Relaxed structures from a DFT study of interstitial C near the interface of nitrided SiO2 on the polar faces of 4H-SiC

They can include metastable forms and reference structures, such as a clean host or a free molecule. Learned potentials proposed many of the starting structures, and made any amorphous part.

A periodic cell (C167H6N26O124Si244, charge -1, net moment 1 μB), relaxed in HSE06:
567
Lattice="10.6704 11.089 0 -11.524 11.089 0 -0.4669 -0.38 26.8402" pbc="T T T"
C -3.515 11.783 0.589
C 7.55 11.782 0.571
C 3.286 7.29 0.716
C 0.207 7.935 0.695
C -9.502 13.135 0.744
C 1.606 13.151 0.737
C 2.862 18.383 0.701
C -0.226 19.03 0.694
C -0.975 2.929 0.824
C -4.759 6.516 0.765
C -1.391 14.026 0.831
C -5.182 17.609 0.783
C 1.214 5.049 0.889
N -2.72 8.782 0.916
N 8.371 8.783 0.922
N -5.686 9.566 0.899
N 5.403 9.564 0.903
N -0.548 10.966 0.929
N 10.54 10.964 0.927
C 0.788 16.147 0.887
N -1.85 5.818 1.036
N -8.647 10.245 0.968
N 2.451 10.246 0.972
N -6.515 12.462 0.959
N 4.578 12.464 0.957
N -4.427 14.694 1.002
N 6.667 14.693 0.999
N -7.33 15.366 1.011
N 3.768 15.372 1.001
N -2.279 16.911 1.043
Si -6.069 7.854 1.303
Si 5.025 7.852 1.31
Si -1.048 9.282 1.316
Si -3.988 10.005 1.285
Si 7.1 10.004 1.284
Si -1.786 12.22 1.344
Si 9.296 12.215 1.33
Si 1.564 19.636 1.347
Si -1.48 20.372 1.318
Si 0.761 3.322 1.445
Si 2.945 5.511 1.446
Si -3.05 7.072 1.424
Si 1.992 8.546 1.356
Si -6.957 10.756 1.386
Si 4.138 10.756 1.392
Si -9.95 11.406 1.385
Si 1.153 11.412 1.382
Si -4.838 12.987 1.375
Si 6.252 12.987 1.377
Si -7.767 13.671 1.387
Si 3.333 13.678 1.389
Si 0.341 14.421 1.449
Si 2.52 16.608 1.442
Si -3.478 18.164 1.438
Si -2.323 4.13 1.455
Si -0.161 6.242 1.486
Si -2.748 15.223 1.459
Si -5.682 15.864 1.459
Si 5.416 15.866 1.456
Si -0.589 17.337 1.487
C -6.104 7.772 3.216
C 4.991 7.772 3.221
C 1.99 8.496 3.249
C -0.97 9.236 3.227
C -3.966 10.026 3.208
C 7.127 10.027 3.208
C -1.835 12.221 3.241
C 9.254 12.218 3.232
C 1.564 19.583 3.244
C -1.398 20.324 3.229
C 0.744 3.33 3.311
C -2.267 4.085 3.319
C 2.881 5.563 3.312
C -0.121 6.285 3.336
C -3.119 7.055 3.297
C -6.955 10.73 3.27
C 4.141 10.732 3.274
C -9.947 11.462 3.271
C 1.153 11.468 3.27
C -4.812 12.943 3.263
C 6.283 12.944 3.265
C -7.812 13.677 3.28
C 3.287 13.681 3.281
C 0.322 14.423 3.313
C -2.692 15.175 3.322
C -5.667 15.917 3.322
C 5.429 15.917 3.32
C 2.457 16.654 3.31
C -0.546 17.376 3.337
C -3.544 18.146 3.307
Si 0.298 1.601 3.898
Si 2.452 3.827 3.925
Si -0.551 4.558 3.936
Si -3.541 5.327 3.936
Si 4.582 6.062 3.92
Si 1.589 6.785 3.922
Si -1.408 7.536 3.918
Si -4.399 8.296 3.876
Si 6.697 8.297 3.879
Si -7.389 9.003 3.877
Si 3.708 9.005 3.881
Si 0.722 9.739 3.889
Si -2.257 10.485 3.862
Si 8.837 10.483 3.862
Si -5.247 11.227 3.894
Si 5.849 11.228 3.897
Si -8.238 11.955 3.906
Si 2.861 11.959 3.909
Si -0.123 12.694 3.904
Si -3.115 13.44 3.907
Si 7.98 13.439 3.905
Si -6.098 14.177 3.911
Si 5 14.179 3.914
Si 2.029 14.92 3.928
Si -0.975 15.649 3.938
Si -3.967 16.417 3.939
Si 4.157 17.152 3.919
Si 1.164 17.875 3.922
Si -1.833 18.626 3.923
Si 0.294 20.824 3.888
C 0.299 1.606 5.787
C 2.447 3.834 5.805
C -0.549 4.569 5.812
C -3.54 5.325 5.814
C 4.58 6.064 5.803
C 1.587 6.791 5.808
C -1.41 7.537 5.802
C -4.403 8.282 5.781
C 6.694 8.283 5.782
C -7.387 9.002 5.782
C 3.71 9.005 5.784
C 0.727 9.738 5.783
C -2.26 10.479 5.765
C 8.836 10.478 5.765
C -5.248 11.226 5.791
C 5.849 11.227 5.794
C -8.234 11.961 5.796
C 2.864 11.964 5.8
C -0.124 12.698 5.791
C -3.111 13.44 5.795
C 7.985 13.439 5.795
C -6.091 14.182 5.797
C 5.006 14.184 5.801
C 2.023 14.925 5.809
C -0.973 15.658 5.814
C -3.966 16.414 5.815
C 4.154 17.152 5.804
C 1.162 17.879 5.809
C -1.834 18.626 5.805
C 0.3 20.823 5.783
Si 0.736 3.334 6.412
Si -2.264 4.084 6.412
Si 2.876 5.563 6.418
Si -0.129 6.304 6.415
Si -3.119 7.05 6.425
Si -6.103 7.784 6.424
Si 4.994 7.785 6.423
Si 2.007 8.514 6.428
Si -0.979 9.258 6.417
Si -3.968 9.998 6.411
Si 7.129 9.999 6.413
Si -6.956 10.728 6.417
Si 4.141 10.73 6.42
Si -9.943 11.457 6.402
Si 1.156 11.46 6.406
Si -1.832 12.199 6.399
Si 9.263 12.197 6.399
Si -4.816 12.948 6.42
Si 6.281 12.949 6.424
Si -7.796 13.688 6.413
Si 3.302 13.691 6.419
Si 0.312 14.425 6.417
Si -2.689 15.173 6.412
Si -5.672 15.912 6.425
Si 5.425 15.913 6.43
Si 2.451 16.653 6.423
Si -0.553 17.393 6.418
Si -3.544 18.139 6.424
Si 1.582 19.601 6.429
Si -1.405 20.346 6.418
C -1.407 1.105 8.275
C 0.736 3.338 8.29
C -2.27 4.091 8.282
C -5.249 4.824 8.316
C 2.879 5.564 8.292
C -0.133 6.311 8.288
C -3.116 7.046 8.315
C -6.104 7.778 8.313
C 4.994 7.78 8.31
C -9.09 8.512 8.324
C 2.007 8.513 8.322
C -0.976 9.262 8.307
C -3.969 9.995 8.302
C 7.128 9.997 8.303
C -6.956 10.727 8.31
C 4.14 10.73 8.313
C -9.939 11.454 8.278
C 1.16 11.456 8.283
C -1.831 12.194 8.275
C -4.816 12.952 8.305
C 6.28 12.954 8.311
C -7.789 13.694 8.287
C 3.308 13.696 8.296
C 0.313 14.429 8.296
C -2.693 15.18 8.28
C -5.674 15.912 8.308
C 2.454 16.654 8.3
C -0.557 17.4 8.291
C -3.54 18.136 8.313
C -1.403 20.351 8.308
Si -1.004 2.839 8.864
Si -3.965 3.595 8.94
Si 1.165 5.098 8.886
Si -1.828 5.806 8.934
Si -4.824 6.549 8.949
Si -2.683 8.773 8.939
Si -5.675 9.495 8.945
Si 5.422 9.498 8.945
Si -11.639 10.986 8.934
Si -0.54 10.985 8.935
Si -3.535 11.719 8.93
Si 7.561 11.721 8.935
Si -6.525 12.456 8.934
Si 4.572 12.458 8.942
Si -9.488 13.168 8.882
Si 1.611 13.169 8.89
Si -1.428 13.929 8.865
Si -4.39 14.684 8.93
Si -7.378 15.418 8.942
Si 0.74 16.189 8.894
Si -2.252 16.896 8.934
Si -5.249 17.639 8.939
Si -3.11 19.864 8.939
Si -7.807 7.281 8.962
Si 3.29 7.28 8.954
Si 0.294 8.023 8.951
Si -8.666 10.237 8.953
Si 2.432 10.237 8.956
Si 3.719 15.419 8.955
Si -0.133 19.113 8.954
C -1.011 2.838 10.71
C 1.168 5.112 10.743
C -9.477 13.159 10.737
C 1.622 13.159 10.748
C -1.434 13.927 10.711
C -3.957 3.602 10.831
C -1.823 5.803 10.832
C -4.821 6.548 10.843
C -2.679 8.781 10.828
C -5.68 9.484 10.841
C 5.416 9.489 10.84
C -11.632 10.996 10.834
C -0.532 10.994 10.836
C -3.531 11.724 10.821
C 7.563 11.727 10.829
C -6.528 12.457 10.822
C 4.567 12.46 10.834
C -4.38 14.69 10.818
C -7.373 15.422 10.843
C 0.742 16.203 10.753
C -2.247 16.894 10.832
C -5.245 17.64 10.828
C -3.108 19.873 10.827
C -7.816 7.274 10.866
C 3.283 7.273 10.855
C 0.282 8.019 10.855
C -8.673 10.232 10.859
C 2.426 10.232 10.863
C 3.722 15.423 10.862
C -0.146 19.11 10.859
Si 0.734 3.338 11.135
Si 0.309 14.428 11.143
Si -1.386 1.148 11.434
Si -2.228 4.066 11.438
Si -3.104 7.051 11.434
Si -3.975 10.002 11.445
Si 7.121 10.004 11.449
Si -1.812 12.236 11.429
Si -4.82 12.966 11.424
Si 6.275 12.966 11.441
Si -7.817 13.694 11.445
Si -2.655 15.156 11.433
Si -3.531 18.142 11.429
Si -5.23 4.826 11.483
Si 2.848 5.543 11.481
Si -0.118 6.278 11.486
Si -6.111 7.756 11.499
Si 4.989 7.757 11.482
Si -9.112 8.501 11.488
Si 1.988 8.497 11.48
Si -0.976 9.283 11.47
Si -6.955 10.727 11.452
Si 4.142 10.731 11.459
Si -9.933 11.488 11.496
Si 1.166 11.487 11.501
Si 3.28 13.694 11.464
Si -5.654 15.917 11.461
Si 2.419 16.636 11.5
Si -0.543 17.371 11.495
Si -1.406 20.375 11.471
C 0.736 3.334 12.856
C 0.31 14.425 12.865
C -1.367 1.177 13.328
C -3.095 7.064 13.296
C -3.983 10.013 13.324
C 7.109 10.016 13.331
C -6.957 10.714 13.334
C 4.139 10.718 13.345
C -1.793 12.264 13.323
C -4.835 12.979 13.284
C 6.259 12.979 13.307
C -7.833 13.709 13.341
C -2.617 15.143 13.347
C -3.522 18.155 13.288
C -2.19 4.053 13.353
C -5.188 4.837 13.396
C 2.83 5.505 13.413
C -0.125 6.254 13.435
C -6.13 7.728 13.422
C 4.973 7.729 13.394
C -9.132 8.495 13.369
C 1.972 8.486 13.361
C -0.981 9.315 13.376
C 3.262 13.708 13.37
C -5.611 15.93 13.362
C 2.397 16.6 13.438
C -0.55 17.35 13.448
C -1.416 20.41 13.371
C -9.931 11.512 13.473
C 1.167 11.51 13.485
Si 0.365 1.845 13.883
Si -2.687 2.361 13.923
Si 2.216 3.737 13.868
Si -0.366 4.383 13.892
Si -3.426 5.337 13.921
Si -7.42 8.993 13.935
Si 3.688 8.986 13.915
Si -2.291 10.557 13.93
Si 8.802 10.561 13.936
Si -5.266 11.257 13.921
Si 5.83 11.256 13.942
Si -0.068 12.935 13.885
Si -3.116 13.45 13.912
Si 1.784 14.832 13.885
Si -0.798 15.479 13.895
Si -3.856 16.427 13.908
Si 4.562 5.971 14.028
Si -1.415 7.587 13.952
Si -4.395 8.272 13.963
Si 6.702 8.269 13.956
Si -8.185 11.986 13.976
Si 2.91 11.983 14.001
Si -6.097 14.228 13.954
Si 4.997 14.221 13.992
Si -1.847 18.683 13.954
Si -6.543 5.966 14.064
Si 1.572 6.733 14.072
Si 0.723 9.745 14.057
Si -10.388 9.754 14.06
Si 1.144 17.842 14.102
C 0.747 3.299 15.17
C 0.306 14.39 15.177
H -4.373 8.274 15.443
H 6.706 8.264 15.435
O -3.122 5.463 15.529
O 3.494 8.941 15.536
O -3.127 13.276 15.548
O -3.562 16.552 15.518
O -2.709 2.192 15.559
O -7.633 8.965 15.554
O -2.541 10.737 15.56
O 8.545 10.745 15.565
O -7.868 12.077 15.582
O 3.217 12.062 15.622
O 4.587 5.708 15.66
N -1.583 7.784 15.663
N -5.216 11.509 15.652
N 5.875 11.507 15.682
N -6.127 14.216 15.697
O 4.131 16.761 15.701
N -2.034 18.886 15.659
N 1.642 6.796 15.847
N 0.747 9.427 15.797
N 4.948 14.195 15.752
N 0.274 20.538 15.793
N 1.214 17.928 15.881
Si -3.602 11.84 16.168
Si 7.498 11.846 16.193
Si -6.454 12.579 16.242
H 0.745 3.256 16.257
Si 2.139 8.436 16.268
Si -8.996 8.504 16.313
Si 4.632 12.556 16.291
H 0.287 14.363 16.265
Si -2.084 6.322 16.425
Si -2.537 17.427 16.416
O -0.713 5.446 16.677
Si -0.602 8.781 16.687
Si -6.505 15.597 16.691
Si 4.601 15.584 16.741
O -1.161 16.557 16.673
Si -1.074 19.897 16.701
Si 0.629 6.258 17.17
Si 0.175 17.377 17.178
O -4.945 5.172 17.701
O 0.036 7.682 17.706
O -3.61 11.927 17.743
O -7.646 15.062 17.726
O -5.399 16.255 17.692
O -3.312 17.861 17.733
O -0.418 18.794 17.712
O -2.838 6.753 17.756
O 2.584 8.428 17.796
O -8.599 8.624 17.843
O -1.272 9.721 17.814
O 7.478 11.957 17.767
O -6.607 12.665 17.834
O -1.791 20.794 17.826
O 4.473 12.601 17.905
O 3.523 15.022 17.856
Si -4.182 6.327 18.532
O -9.172 13.02 18.532
Si -4.652 17.427 18.51
O 1.173 5.666 18.599
Si -7.695 13.665 18.594
O 0.711 16.756 18.597
O -5.08 7.654 18.718
O 5.946 7.655 18.693
O 0.444 0.537 18.83
Si 3.588 13.673 18.768
O -0.174 11.794 18.863
O 2.099 13.086 18.974
Si -1.088 10.492 19.217
Si -3.922 11.443 19.242
Si -1.425 21.559 19.225
Si 2.453 8.87 19.326
O -5.087 10.315 19.294
O 6.102 10.302 19.322
O 2.025 10.427 19.327
Si 7.255 11.454 19.279
Si -8.652 8.921 19.427
Si 1.286 11.847 19.57
Si -5.564 8.817 19.743
Si 5.532 8.831 19.728
O -9.007 10.444 19.694
O -2.549 10.792 19.749
Si -9.674 11.978 19.747
O 8.657 10.908 19.786
O -3.619 5.755 19.925
O 3.936 8.831 19.94
O -4.08 16.897 19.914
Si 0.702 6.372 20.023
O -7.142 8.688 19.952
Si 0.253 17.47 20.027
O -0.93 6.172 20.127
O 1.429 7.846 20.068
O -4.103 12.795 20.092
O 6.985 12.791 20.146
O -1.384 17.298 20.127
O 1.021 18.9 20.091
O 4.218 13.869 20.235
C -7.425 13.504 20.387
O -0.386 9.847 20.569
O -0.862 20.767 20.569
Si -2.72 16.587 20.734
Si -2.26 5.46 20.754
O -8.372 12.637 20.805
O -2.588 14.959 20.804
O -2.141 3.836 20.875
O 6.128 8.414 21.163
O -4.895 8.475 21.166
O -10.58 12.018 21.186
O 1.022 11.959 21.175
Si -3.622 13.795 21.277
Si -3.138 2.644 21.352
O 1.225 5.684 21.396
O 0.751 16.731 21.392
Si -11.007 10.612 21.813
Si 0.197 10.71 21.834
Si -6.371 13.645 21.849
Si 4.731 13.674 21.755
O -4.993 14.515 21.753
O 6.164 14.411 21.93
O 7.486 10.414 22.135
O -2.506 6.068 22.221
O -3.452 10.402 22.157
O 5 12.129 22.179
O -2.983 17.156 22.218
O -5.846 12.171 22.336
O -2.395 1.756 22.493
Si -4.459 9.205 22.52
Si 6.539 9.175 22.506
O -2.913 12.946 22.472
O -9.822 9.966 22.742
O 1.218 9.925 22.818
O -1.001 11.217 22.763
O 3.601 14.201 22.77
O 9.994 10.834 22.877
Si 1.354 5.747 22.998
Si 8.492 11.319 23.007
Si -2.568 11.451 22.988
Si 0.869 16.848 22.991
O -7.273 14.145 23.091
O 5.273 9.782 23.304
O -3.697 8.134 23.413
O 7.319 8.133 23.416
O -5.702 9.791 23.356
O 1.961 4.339 23.461
Si -3.34 6.58 23.482
O 2.367 6.911 23.476
O 1.429 15.438 23.517
Si -3.81 17.673 23.481
O 1.914 17.984 23.455
Si -6.186 11.303 23.637
Si 4.83 11.308 23.561
O -4.688 5.708 23.689
O -5.153 16.792 23.711
O -0.03 6.033 23.779
O -0.512 17.173 23.758
O -7.761 11.295 23.874
O 3.265 11.309 23.877
Si 2.778 14.746 24.035
Si 3.251 3.673 24.146
Si -9.058 10.38 24.101
Si 2.005 10.365 24.168
O 8.094 11.042 24.573
O -2.912 11.127 24.557
O -6.521 7.319 24.688
Si -5.803 5.873 24.835
O -2.422 6.51 24.79
O 4.589 7.362 24.753
Si -8.117 7.534 24.783
Si 2.988 7.537 24.818
O 5.664 11.954 24.815
O 3.776 15.775 24.785
O -2.883 17.626 24.785
O 4.148 4.776 24.928
Si 5.292 5.904 24.885
O -8.56 9.061 24.885
O 2.531 9.062 24.936
O -5.406 11.894 24.951
Si -0.947 6.012 25.109
O -9.983 11.243 25.109
O 1.068 11.236 25.148
O 2.228 13.634 25.08
Si -1.404 17.136 25.103
O -0.063 2.136 25.243
O -0.47 13.277 25.242
O -8.901 13.687 25.177
O -2.83 2.326 25.369
O -3.249 13.447 25.39
O -1.13 4.442 25.504
Si 7.136 11.932 25.527
O -1.565 15.565 25.506
Si -3.906 11.941 25.56
Si 1.422 1.648 25.704
Si 1.004 12.758 25.697
Si -1.373 2.881 25.844
Si -1.79 14.004 25.853
O -0.297 7.118 26.147
O 2.109 17.825 26.138
O -0.736 18.224 26.144
O -4.988 5.883 26.225
O 2.513 6.743 26.158
O -5.371 17.005 26.247
H 0.787 4.672 26.64
H 0.356 15.773 26.638
